vacancy-ordered double perovskite Rb2HfCl6 in Fm-3m by r2SCAN+rVV10 → hole mass in the heaviest direction 1.99 mₑ, holes' distance to the next band at their edge 0.00 eV, electrons' least distance to the next band, among the states near their edge 0.00 eV, holes' least distance to the next band, among the states near their edge 0.00 eV, mean mass of the heavier carrier 2.02 mₑ, ratio of the heavier carrier's mean mass to the lighter one's 1.02
Br1 Co1 S1 in Pmmn by r2SCAN+rVV10 → hole mass in the heaviest direction 7.20 mₑ, holes' distance to the next band at their edge 0.39 eV, electrons' least distance to the next band, among the states near their edge 0.00 eV, holes' least distance to the next band, among the states near their edge 0.21 eV, mean electron mass within the layers 0.49 mₑ
NaTlBi2S4 in C2/m by r2SCAN+rVV10 → hole mass in the heaviest direction 0.51 mₑ, holes' distance to the next band at their edge 0.79 eV, electrons' least distance to the next band, among the states near their edge 1.19 eV, holes' least distance to the next band, among the states near their edge 0.65 eV, greatest mass of either carrier in any direction 0.67 mₑ
BaPb2S3 in I4/mmm by r2SCAN+rVV10 → hole mass in the heaviest direction 0.55 mₑ, holes' distance to the next band at their edge 0.54 eV, electrons' least distance to the next band, among the states near their edge 0.22 eV, holes' least distance to the next band, among the states near their edge 0.24 eV, distance from the electrons' edge to the other spin's 0.00 eV, distance from the holes' edge to the other spin's 0.00 eV
wurtzite ZnO in P63mc by DFT (r2SCAN) → hole mass in the heaviest direction 2.68 mₑ, holes' distance to the next band at their edge 0.00 eV, electrons' least distance to the next band, among the states near their edge 4.51 eV, holes' least distance to the next band, among the states near their edge 0.00 eV [experiment: hole mass = 0.59 m_e (overall value)]
MnSbTe2Br in P3m1 by r2SCAN+rVV10 → hole mass in the heaviest direction 15.63 mₑ, holes' distance to the next band at their edge 0.38 eV, electrons' least distance to the next band, among the states near their edge 0.19 eV, holes' least distance to the next band, among the states near their edge 0.21 eV
Ge1 Hf1 O4 in I4_1/a by DFT (r2SCAN) → hole mass in the heaviest direction 29.24 mₑ, holes' distance to the next band at their edge 0.00 eV, electrons' least distance to the next band, among the states near their edge 0.63 eV, holes' least distance to the next band, among the states near their edge 0.00 eV
Br4 Ge2 I1 Tl1 in I4/mcm by r2SCAN+rVV10 → hole mass in the heaviest direction 2.57 mₑ, holes' distance to the next band at their edge 0.37 eV, electrons' least distance to the next band, among the states near their edge 0.92 eV, holes' least distance to the next band, among the states near their edge 0.12 eV
I2 Ni1 Se6 in P-1 by r2SCAN+rVV10 → hole mass in the heaviest direction 7.08 mₑ, holes' distance to the next band at their edge 0.49 eV, electrons' least distance to the next band, among the states near their edge 0.93 eV, holes' least distance to the next band, among the states near their edge 0.18 eV
delafossite AgFeO2 in R-3m by DFT (r2SCAN) → hole mass in the heaviest direction 1.81 mₑ, holes' distance to the next band at their edge 0.38 eV, electrons' least distance to the next band, among the states near their edge 0.10 eV, holes' least distance to the next band, among the states near their edge 0.00 eV
NiAs-type MnSe in P63/mmc by DFT (r2SCAN) → hole mass in the heaviest direction 0.66 mₑ, holes' distance to the next band at their edge 0.00 eV, electrons' least distance to the next band, among the states near their edge 1.04 eV, holes' least distance to the next band, among the states near their edge 0.00 eV
O3 Pb2 Sr1 in P2_13 by DFT (r2SCAN) → hole mass in the heaviest direction 0.32 mₑ, holes' distance to the next band at their edge 1.00 eV, electrons' least distance to the next band, among the states near their edge 0.00 eV, holes' least distance to the next band, among the states near their edge 0.88 eV, distance from the electrons' edge to the other spin's 0.00 eV, distance from the holes' edge to the other spin's 0.00 eV